Simulation summary

With r2SCAN+rVV10, we obtain for the ligand transfer F* + AlCl(CH3)2 → CH3* + AlFCl(CH3), which hands CH3 to the added Al atom (originally bonded to 5 F; already with 2 CH3 in place of as many F) on (011̄2) face of α-AlF₃ after addition of one AlF₃ formula unit (1.92 nm^2 surface supercell) (remark: this method missed its lab check on barriers; a higher saddle may lie on the way) a barrier height measured from the adsorbed state of 1.71 eV and an energy of the TS referenced to the separated reactants of -0.58 eV.
Calculations on SiFCH₃* → CH₃* + SiF* on Co/Si-terminated CoSi(100) with harmonic transition-state theory on RPBE//rev-vdW-DF2 yield a log10 of the forward rate constant in s⁻¹ at 200 °C of 0.1, a log10 of the forward rate constant in s⁻¹ at 300 °C of 2.1, a log10 of the forward rate constant in s⁻¹ at 400 °C of 3.5 and a log10 of the site-normalized backward rate constant in s⁻¹ at unit coverages, 300 °C of 8.3.
With LAK + Boltzmann transport with a constant mean free path, we obtain for the Au-Al compound Au₂Al [Pnma] (structure optimized with r2SCAN, axes chosen so that c > a > b) (remark: not checked against measurements) an orbital MR (B ⊥ I, Bλ = 100 T nm, three-axis average) of 3.5 %, an orbital MR (B ⊥ I, Bλ = 1000 T nm, three-axis average) of 70 %, a three-axis-averaged longitudinal orbital magnetoresistance at Bλ = 100 T·nm of 1.8 % and a three-axis-averaged longitudinal orbital magnetoresistance at Bλ = 1000 T·nm of 37 %.
Calculations on an O atom (bonded to 1 In and 2 Ga; 2.72 Å from the defect) at an O vacancy holding one H (charge +1; as H on metal; the missing O was bonded to 2 Ga and 1 Zn; nearest metals Ga at 1.7 Å, Zn at 1.8 Å, Ga at 2.8 Å, Zn at 3.4 Å and Ga at 3.7 Å) in a-InGaZnO₄ (low density, 5.24 g/cc) with HSE06 on r2SCAN geometries (remark: such values missed their lab check; a learned potential made the glass; the structure isn't a minimum in HSE06; includes a lasting rearrangement of the glass) yield a C_Q (e²qQ/h) of ¹⁷O of 6.37 MHz.
With transition-state theory on r2SCAN+rVV10, we obtain for the reaction [C4H3S]* + Ru(EtCp)2 → EtCp* + [C4H3S]Ru(EtCp)* (Ru(EtCp)2 = bis(ethylcyclopentadienyl)ruthenium) at a full inhibitor layer of thiophene (bound by thiophene → C4H3S* + ½ H2; 3.9 per nm²), less one molecule per cell, on clean TiN (100) facet (surface cell area 1.78 nm², p = 10 Pa) (remark: not checked against measurements; from a constrained structure, not a true saddle; the final products' energy is unknown; with estimated vibrations) a log10 of the net rate per site in s⁻¹ at 150 °C, ignoring competing reactions of -32.5, a log10 of the net rate per site in s⁻¹ at 250 °C, ignoring competing reactions of -26.5 and a log10 of the net rate per site in s⁻¹ at 350 °C, ignoring competing reactions of -22.3.
Calculations on a surface Al atom (bonded to 6 Ru and 2 Al, and to O of the adsorbate; 0.1 Å above the adsorbate-free surface's top heavy atom) beside intact adsorbed Ti(OMe)4 on bare RuAl(110) (coverage 1.00 per nm²) with PBEsol ΔSCF on r2SCAN+rVV10 geometries (remark: its lab check passed, but had no case like this) yield a binding energy offset of the aluminum 2p3/2 photoemission peak from the substrate's own peak of 0.61 eV.
Calculations on gaseous Mo(CH3O)Cl3 with PW6B95-D3(BJ)//ωB97X-D3(BJ) (remark: the singlet is spin-contaminated, so the true gap may be twice this) yield an ES − ET of 32.7 kJ/mol.
With rev-vdW-DF2, we obtain for CCHCHCCHC* dissociation into CCHCHC* and CHC* on O-precovered Rh(111) (6.0 O/nm²) (cell cross-section 1.01 nm^2) a TS bond distance of the cleaving C–C bond of 2.07 Å, a modulus of the imaginary harmonic frequency of the transition structure on a rigid slab of 390 cm⁻¹, a net Bader charge of the adsorbate at the transition state of -0.64 e and an E_ZPE(TS) − E_ZPE(IS) of -0.11 eV.
With r2SCAN meta-GGA, we obtain for Vac_N-mediated O_N diffusion in AlN (aluminum nitride) (path: the lowest for long-range travel within one plane, charge +2) (remark: the pair may not be bound; a rival form or path lies close; a doubtful electronic state; not checked against measurements) a volume of migration, defined as +∂Em/∂p of 2.2 Å³, a strain derivative of the migration barrier for biaxial strain in the (001) plane (tensile positive) of -59 meV/%, a smallest signed change in migration barrier per unit tensile strain over all orientations, uniaxial stress along [100] of -80 meV/% and a max. dE_m/dε over orientations (uniaxial stress ∥ [100], tensile ε > 0) of 76 meV/%.
Calculations on Sb_Al in B2 nickel monoaluminide with DFT (PBEsol) (remark: not checked against measurements) yield an Ω_rel of 7.7 Å³, a strain derivative of the formation energy under tensile biaxial strain in the (001) plane of -58 meV/% and a formation energy change per unit tensile strain under [100] uniaxial stress of -17 meV/%.
With r2SCAN with a full core hole, we obtain for an O atom (neighbours Zn at 1.97 Å (which has 4 O), Zn at 2.08 Å (5 O), In at 2.12 Å (5 O), In at 2.21 Å (6 O)) in amorphous mixed oxide of indium, gallium and zinc in the atomic proportions 4:1:1 (pristine, quenched model 4, 1 eV broadening, energies calibrated against the measured ZnO peak) (remark: not checked against measurements; a learned potential made the glass) a peak absorption cross section at the oxygen K edge (1st peak out of 2) of 1.02 Mb and a cross section at the 2nd of 2 maxima in the O K-edge NEXAFS of 1.04 Mb.
With PBEsol ΔSCF on r2SCAN+rVV10 geometries, we obtain for a C atom (in C6H10; bonded to 2 C, and to Si of the surface) of reacted 3-hexyne (turned into C6H10Cl (with Cl from the slab, on Si)) on Cl-terminated Si(100)-(2×1) (one Cl per dimer atom) (adsorbed at an areal density of 0.85/nm²) (remark: other products may be lower) a C 1s core-electron binding energy (CEBE) from the adsorbate-free substrate's vacuum level on a scale anchored to one measured line of 289.35 eV.
With r2SCAN+rVV10, we obtain for an unsupported 5-cation-layer HfO₂ (111) slab cleaved from the monoclinic P21/c phase (both in-plane lattice parameters strained by +1.5%, bare faces) (remark: not checked against measurements) an effective coordination number in cation layer 1 from the surface, averaged over both faces of 5.5, an effective coordination number in cation layer 2 from the surface, averaged over both faces of 6.7 and an effective coordination number in cation layer 3 from the surface, averaged over both faces of 6.7.
Calculations on O segregated to the (213̄1) twin boundary of hcp Ru (most energetically favourable site, 1 impurity atom per 0.93 nm²) with r2SCAN meta-GGA yield a solute-to-nearest-Ru distance for the O solute of 1.97 Å, a Q_Bader(O solute) of -0.98 e and a Voronoi volume of the O solute of 10.9 Å³.
With HSE06 + a hydrogenic model with r2SCAN's band mass, we obtain for Si_In in indium aluminum nitride InAl₇N₈ [Cm] (chemically ordered alloy) (remark: the host's gap may be too narrow; this method missed its lab check) a (+/0) charge transition level above the VBM of 4.50 eV and a (+/0) charge transition level below the CBM of 0.05 eV.
With r2SCAN meta-GGA, we obtain for interstitial argon diffusion in Ge (germanium) (path: the lowest for long-range travel, charge 0) (remark: this method missed its lab check) a volume of migration, defined as +∂Em/∂p of 2.8 Å³, a strain derivative of the migration barrier for biaxial strain in the (001) plane (tensile positive) of -16 meV/%, a smallest signed change in migration barrier per unit tensile strain over all orientations, uniaxial stress along [110] of -76 meV/% and a max. dE_m/dε over orientations (uniaxial stress ∥ [110], tensile ε > 0) of 60 meV/%.
Calculations on Cu_Al in L12 scandium trialuminide with DFT (PBEsol) (remark: not checked against measurements) yield a lowest principal elastic dipole moment (positive sign: defect expands the lattice) of -3.3 eV, a second-largest principal component of the elastic dipole tensor (positive if the defect expands the lattice) of -1.8 eV and a largest eigenvalue of the defect force-dipole tensor (positive when the defect expands the lattice) of -1.8 eV.
With ωB97M-V/SMD//B3LYP-D4, we obtain for Si-H bond cleavage in Si(GeH₃)₂(OH)-H (a cluster model of SiGe) by F⁻ in aqueous solution (microsolvated by 3 extra waters, 1 mol/L etchant, associative route) (remark: this method missed its lab check; in ωB97M-V/SMD it lies below a neighboring minimum, so is no barrier from that side) a ΔG(separated reactants → TS3) at 25 °C with 2 H transfers in TS3 of 83.6 kJ/mol.
With DFT (PBEsol), we obtain for Mn at the Σ13 (431)[-111] symmetric tilt grain boundary in fcc Cu (one solute atom per 0.98 nm²) (remark: the same calculation in r2SCAN missed its lab check) a minimum segregation energy over all sites, relative to a substitutional site in bulk Cu (negative if bound) of -0.28 eV.
With transition-state theory on rev-vdW-DF2//r2SCAN+rVV10, we obtain for the reaction CH3S* + H2 → MeSH + H* at a full inhibitor layer of methanethiol (bound by MeSH + OH* → CH3S* + H2O; 4.5 per nm²) on a-Al₂O₃ (7.2 OH/nm²) (surface cell area 1.11 nm², p = 10 Pa) (remark: r2SCAN+rVV10 missed its lab check on layers' densities and losses; one patch of a glass that a learned potential made; the slab has a lower form) an Arrhenius activation energy referenced to the adsorbed state at 250 °C of 1.50 eV, a log k (base 10, k in s⁻¹) for the surface reaction from the adsorbed state at 250 °C of -4.0, a log10 of the backward rate constant (s⁻¹) at 250 °C of 3.8, an Arrhenius activation energy of the gaseous product's desorption step, 250 °C of 0.51 eV, a log10 of the rate coefficient for desorption of the gaseous product in s⁻¹ at 250 °C of 10.9 and a log10 of the reactive sticking coefficient at 250 °C of -16.8.
With ωB97M-V//ωB97X-D3(BJ), we obtain for gaseous MnOCl⁺ (rearranged, cation of: chlorooxomanganese) (remark: a ground state's spin is unsure) a ground-state 2S + 1 value of 6.
Calculations on the reaction Si-CH3 + H2S → Si-SH + CH4 of one molecule with one Si-CH3 bond in low-k organosilicate glass (SiCOH) with a 2:3 CH3:Si ratio (Si₂₇C₁₈O₄₅H₅₄ supercell) (attack at the Si of one SiO3C1 unit, 1.83 Å bond taken as typical, leaving C attached to 3 H and 1 Si at 109°, 110° and 113° to this bond) with transition-state theory on r2SCAN+rVV10 (remark: not checked against measurements; the glass is a bond-switching model; other bonds change too; may be several orders of magnitude too high; no tunnelling or back reaction) yield a log10 of the reaction rate constant k in s⁻¹ at 25 °C, starting from the molecular precursor state beside the bond of -31.6 and a log10 of the reaction rate per bond in s⁻¹ at 25 °C, in equilibrium with the gas at 1 bar of -32.4.
With PBE0-D3(BJ)/SMD//B3LYP-D4, we obtain for HCl-mediated Zr–O bond scission in the ZrO₂ model cluster Zr(OH)₃-OZr(OH)₃ in water (reactants plus 3 explicit H2O, preformed etchant complex conc. 1 M, incoming group attaches to the metal first) (remark: this method missed its lab check; the metal has fewer neighbors than in many solids, so may react far more easily than its film; the metal may hold too few waters; ωB97M-V's barriers on metals are below measured ones; forms with a further bridge, which can be much lower, were left out) a Gibbs free energy of activation ΔG‡ at 25 °C for the greatest climb from the reactants or any previously reached minimum of 40.9 kJ/mol and a lg(k/s⁻¹) per bond from Eyring theory at 25 °C and c(preassociated etchant) = 1 mol/L of 5.6.
With RPBE//rev-vdW-DF2, we obtain for the reaction Si3H8* + Cl* → SiH3SiH2SiH2* + HCl* on Si-terminated C54-TiSi2(111) precovered with 10.3 Cl per nm² (cell cross-section 1.36 nm^2) (remark: the surface itself rearranges; the layer rearranges into a lower form than its reference; an adsorbed state may be short-lived; it may split as it lands; the layer has a lower arrangement that the search missed; the barrier may be too high, as the path starts above the reactants' lowest state; may include a further rebuilding of the surface) an activation energy relative to the separately adsorbed reactants of 3.58 eV.